Computed values

compound	space group	system	experiment	theory	remark	result
Ba2Ta2O7	Cmcm	-	-	HSE06	-	calculated band gap 4.35 eV
Ti3SnO8	P2	-	-	r2SCAN+rVV10	-	shear modulus of elasticity 93 GPa; elastic modulus (E) 246 GPa
TiGaAl2	P4/mmm	-	-	r2SCAN	-	K0 115 GPa
Sr3Bi2O	Pbam	(010) facet	-	r2SCAN	-	valence band maximum below the vacuum level 1.80 eV
chalcopyrite AgGaTe2	-	neutral silver vacancy (V_Ag)	-	r2SCAN	-	change in total supercell magnetisation on introducing a vacancy 0.00 μB
CsSbSe2	P21/c	-	density = 4.92 g/cm³ (direct density measurement)	r2SCAN+rVV10	-	ρ_calc 4.85 g/cm3; energy relative to competing phases -19 meV per atom; E_coh 3.08 eV atom⁻¹
V3GeN	Cmcm	(130) facet	-	PBEsol	-	workfunction 4.28 eV
ZnHfN2	Pna21	(320) facet	-	r2SCAN	may be polar	surface energy 1.87 J m-2
Fe4Ti2O9	P1	(001) facet, on: anion	-	r2SCAN+U	-	anion-site hydrogen adsorption energy ΔE_ads 0.38 eV
Ca16V15MoO48	P-1	-	-	r2SCAN+U	-	shear modulus of elasticity 104 GPa; elastic modulus (E) 262 GPa
CoCrO4	Cmcm	-	-	HSE06	-	calculated band gap 2.60 eV
NaBa2Ta3O9	P-3m1	-	-	r2SCAN+rVV10	-	formation energy from the elements -3.13 eV atom⁻¹
SrSn3Se4	R-3m	(01-15) facet, slab: large	-	the study of adsorption in HSE06+D4 (starting from r2SCAN's structures)	-	energy of adsorption of CO from the D4-corrected HSE06 hybrid functional -0.39 eV
ordered InAs0.5P0.5	I-42d	(102) facet	-	r2SCAN+rVV10	-	surface energy 0.77 J m-2
Nb5Al2C3	R-3m	-	-	r2SCAN	-	formation energy from the elements -0.62 eV atom⁻¹
NdNi4Ga6	P-6m2	-	-	r2SCAN	4f moments left out	total magnetic moment per atom 0.00 μ_B/atom